Calculated properties

Calculations on MnFePBr (space group Pmm2, orthorhombic) with rVV10 yield an electronic density of states near the Fermi level (within about 0.2 eV) of 0.649 states/eV per atom, an average vF of 2.774 10⁵ m/s, a spin polarization near EF of 43.71 %, a Voigt–Reuss–Hill shear modulus of 21.82 GPa, a Young's modulus (Voigt–Reuss–Hill average) of 55.92 GPa and a max. atomic spin moment ms of 2.356 μB.
Calculations on a CsCl-type MgRh(110) slab (space group Pm3̄m, cubic) (11.0 Å slab) with GGA-PBE (remark: doubtful) yield an electronic density of states near the Fermi level (within about 0.2 eV) of 0.805 states/eV per atom.
With RPBE, we obtain for a C40 NbSi₂(0001) slab (space group P6₄22, hexagonal) (11.0 Å slab) an electronic density of states near the Fermi level (within about 0.2 eV) of 0.790 states/eV per atom.
With optB88-vdW, we obtain for RuC₂ (space group Pmmn, orthorhombic) an electronic density of states near the Fermi level (within about 0.2 eV) of 0.646 states/eV per atom.
Calculations on PtCu₂ (space group C2/m, monoclinic) with GGA-PBE yield an electronic density of states near the Fermi level (within about 0.2 eV) of 0.472 states/eV per atom.
With AM05, we obtain for Fe₄Ni (space group C2/m, monoclinic) an electronic density of states near the Fermi level (within about 0.2 eV) of 1.103 states/eV per atom, a spin polarization near EF of -22.09 % and a max. atomic spin moment ms of 2.422 μB.
Calculations on a LaNiGa₂(100) slab (space group Cmmm, orthorhombic) (8.5 Å slab) with r²SCAN yield an electronic density of states near the Fermi level (within about 0.2 eV) of 0.883 states/eV per atom.
With PBE+D3(BJ), we obtain for a sheet of 3R-NbSe2 (space group R3m) (4 layers) an electronic density of states near the Fermi level (within about 0.2 eV) of 0.877 states/eV per atom.
Calculations on a HfTiNbN₃(010) slab (space group Imm2, orthorhombic) (6.5 Å slab) with GGA-PBEsol yield an electronic density of states near the Fermi level (within about 0.2 eV) of 0.344 states/eV per atom.
Calculations on VMoN₂ (space group P3̄m1, trigonal) with PW91 yield an electronic density of states near the Fermi level (within about 0.2 eV) of 0.497 states/eV per atom and an average vF of 4.710 10⁵ m/s.
Calculations on a LaNiBN(100) slab (space group P4/nmm, tetragonal) (5.6 Å slab) with LDA yield an electronic density of states near the Fermi level (within about 0.2 eV) of 0.529 states/eV per atom.
Calculations on a MoReS₂Te₂(110) slab (space group Imm2, orthorhombic) (5.0 Å slab) with GGA-PBEsol yield an electronic density of states near the Fermi level (within about 0.2 eV) of 0.471 states/eV per atom.
Calculations on a ReRu(101̄0) slab (space group R3̄m, rhombohedral) (6.3 Å slab) with RPBE yield an electronic density of states near the Fermi level (within about 0.2 eV) of 1.010 states/eV per atom.
With GGA-PBE, we obtain for the (111) surface of L12 Ni3Pt (space group Pm-3m) (4.2 Å film) an electronic density of states near the Fermi level (within about 0.2 eV) of 1.601 states/eV per atom, a spin polarization near EF of -79.44 % and a max. atomic spin moment ms of 0.782 μB.
With r²SCAN, we obtain for a ZrTi₇N₄(010) slab (space group Amm2, orthorhombic) (7.0 Å slab) an electronic density of states near the Fermi level (within about 0.2 eV) of 0.729 states/eV per atom.
With PBE+D3(BJ), we obtain for an AgAu₂(010) slab (space group Immm, orthorhombic) (4.1 Å slab) an electronic density of states near the Fermi level (within about 0.2 eV) of 0.314 states/eV per atom.
Calculations on a thin (112̄0)-oriented layer of TaB₂ (ca. 9 Å thick) with r²SCAN yield an electronic density of states near the Fermi level (within about 0.2 eV) of 0.263 states/eV per atom.
With GGA-PBE, we obtain for an AuAg(112̄0) slab (space group R3̄m, rhombohedral) (8.8 Å slab) an electronic density of states near the Fermi level (within about 0.2 eV) of 0.325 states/eV per atom.
With WC, we obtain for a HfTiSi₂(010) slab (space group Pmc2₁, orthorhombic) (15.4 Å slab) an electronic density of states near the Fermi level (within about 0.2 eV) of 0.616 states/eV per atom.
Calculations on Cu₃Sn (space group P6₃/mmc, hexagonal) with GGA-PBEsol yield an electronic density of states near the Fermi level (within about 0.2 eV) of 0.259 states/eV per atom.
Calculations on the (100) surface of YTiSi (space group P4/nmm) (6.1 Å film) with BLYP yield an electronic density of states near the Fermi level (within about 0.2 eV) of 1.172 states/eV per atom, a spin polarization near EF of 5.10 % and a max. atomic spin moment ms of 0.532 μB.
With r²SCAN, we obtain for IrCoSi₄ (space group P4/mmm, tetragonal) an electronic density of states near the Fermi level (within about 0.2 eV) of 0.283 states/eV per atom.
Calculations on a thin (111)-oriented layer of Co (approximately 8 Å thick, with Pd on the outermost Co sites) with PW91 yield an electronic density of states near the Fermi level (within about 0.2 eV) of 0.855 states/eV per atom, a spin polarization near EF of -52.09 % and a max. atomic spin moment ms of 1.775 μB.
Calculations on a WVO₄(010) slab (space group Cmmm, orthorhombic) (3.4 Å slab) with WC yield an electronic density of states near the Fermi level (within about 0.2 eV) of 0.700 states/eV per atom, a spin polarization near EF of 63.72 % and a max. atomic spin moment ms of 2.326 μB.
With r²SCAN, we obtain for the (001) surface of AuSn2Sb2 (space group C2/c) (13.0 Å film) an electronic density of states near the Fermi level (within about 0.2 eV) of 0.363 states/eV per atom.
Calculations on a Co₂C(100) slab (space group Pnnm, orthorhombic) (4.3 Å slab) with LDA yield an electronic density of states near the Fermi level (within about 0.2 eV) of 1.349 states/eV per atom, a spin polarization near EF of -45.51 % and a max. atomic spin moment ms of 0.754 μB.
With GGA-PBEsol, we obtain for PbSi₃CGe₃ (space group Cm, monoclinic) (remark: doubtful) an electronic density of states near the Fermi level (within about 0.2 eV) of 0.056 states/eV per atom.
With WC, we obtain for a CoCu(001) slab (space group P2/m, monoclinic) (12.1 Å slab) an electronic density of states near the Fermi level (within about 0.2 eV) of 0.880 states/eV per atom, a spin polarization near EF of -63.07 % and a max. atomic spin moment ms of 1.699 μB.
Calculations on rock-salt SnP with GGA-PBE yield an electronic density of states near the Fermi level (within about 0.2 eV) of 0.330 states/eV per atom and an average vF of 13.53 10⁵ m/s.
Calculations on a W₂CoNi(110) slab (space group Pmmm, orthorhombic) (8.6 Å slab) with GGA-PBE yield an electronic density of states near the Fermi level (within about 0.2 eV) of 0.982 states/eV per atom.
Calculations on a Mn₂AlSb(100) slab (space group P2₁, monoclinic) (4.9 Å slab) with GGA-PBE yield an electronic density of states near the Fermi level (within about 0.2 eV) of 0.786 states/eV per atom, a spin polarization near EF of -33.85 % and a max. atomic spin moment ms of 3.276 μB.
Calculations on AgCu₂AuSn₂ (space group I4mm, tetragonal) with GGA-PBE yield an electronic density of states near the Fermi level (within about 0.2 eV) of 0.337 states/eV per atom.